V_C near the interface of SiO$_2$ on the 4H polytype of SiC, (11-20) face, at a depth of 0.7 Å in the 4H-SiC from interface 1, site bound to 4 Si
functional: r2SCAN
remark: one site in one model; the defect moves or rebonds away from this site; includes a wider rearrangement of the stack; not converged with the cell's size; the same calculation in HSE06 missed its lab check
effective Hubbard correlation energy U of the defect at charge +1: 0.13 eV

near-interface O vacancy in HfO$_2$/Ge(001), 0.4 Å into the amorphous HfO2 from interface 1, the upper (001) face of Ge against HfO2, at a site bonded to 2 Ge + 1 Hf
functional: r2SCAN
remark: one site in one model; a nearby site is lower; a lower state of another sort isn't counted; includes a wider rearrangement of the stack; the carrier is trapped on other atoms nearby; a lower structure may be missing; a broken-symmetry spin state; the same calculation in HSE06 missed its lab check
effective Hubbard correlation energy U of the defect at charge +1: -0.01 eV